Computed values

crystal; symmetry; system; method; remark; result
olivine Mg2SiO4; -; iron substituting for silicon; r2SCAN, against HSE06's band edges; -; "donor depth below E_c 5.06 eV; acceptor ionization energy 2.68 eV; depth of the deepest CTL from the closest band edge 2.68 eV; defect-related photoluminescence (PL) peak energy 2.77 eV; classical barrier for nonradiative carrier capture 1.55 eV"
lead zirconium titanium oxide Pb5Zr2Ti3O15; Pmm2; interstitial nitrogen; r2SCAN, against HSE06's band edges; -; "donor depth below E_c 2.04 eV; acceptor ionization energy 1.44 eV; depth of the deepest CTL from the closest band edge 1.44 eV"
bismuth molybdenum oxide Bi2Mo3O12; P2_1/c; palladium substituting for bismuth; r2SCAN, against HSE06's band edges; -; "donor depth below E_c 2.83 eV; acceptor ionization energy 1.39 eV; depth of the deepest CTL from the closest band edge 1.39 eV"
Cu3Ag3P2S8; P1; manganese substituting for silver; r2SCAN, against HSE06's band edges; -; "donor depth below E_c 0.66 eV; acceptor ionization energy 2.12 eV; depth of the deepest CTL from the closest band edge 0.66 eV"
yttrium scandium nitride Y2ScN3; P-3m1; interstitial lithium; a hydrogen-like model (on r2SCAN's band mass); a hydrogen-like estimate; "donor depth below E_c 0.00 eV; depth of the deepest CTL from the closest band edge 0.00 eV"
Sr4Ti3O10; I4/mmm; Pb on Ti's site; r2SCAN, against HSE06's band edges; -; "donor depth below E_c 2.96 eV; depth of the deepest CTL from the closest band edge 0.40 eV"
Zn3BeSe4; P-43m; Pd on Zn's site; r2SCAN, against HSE06's band edges; -; "donor depth below E_c 2.48 eV; acceptor ionization energy 1.38 eV; depth of the deepest CTL from the closest band edge 1.38 eV"
Sr5Sb2O2; Ima2; carbon substituting for antimony; r2SCAN+rVV10, against HSE06's band edges; -; "donor depth below E_c 1.60 eV; acceptor ionization energy 1.02 eV; depth of the deepest CTL from the closest band edge 0.97 eV"
Cd2OSe; I-42d; interstitial aluminum; a hydrogen-like model (on r2SCAN's band mass); a hydrogen-like estimate; "donor depth below E_c 0.01 eV; depth of the deepest CTL from the closest band edge 0.07 eV"
zinc-blende InAs; F-43m; interstitial Li; a hydrogen-like model (on r2SCAN+rVV10's band mass); a hydrogen-like estimate; "donor depth below E_c 0.00 eV; depth of the deepest CTL from the closest band edge 0.00 eV"
HfZr3O8; I-42m; interstitial Ga; r2SCAN, against HSE06's band edges; -; "donor depth below E_c 1.14 eV; acceptor ionization energy 4.69 eV; depth of the deepest CTL from the closest band edge 1.16 eV"
BeCN2; I-4m2; interstitial iron; r2SCAN, against HSE06's band edges; -; "donor depth below E_c 3.08 eV; acceptor ionization energy 3.33 eV; depth of the deepest CTL from the closest band edge 1.93 eV"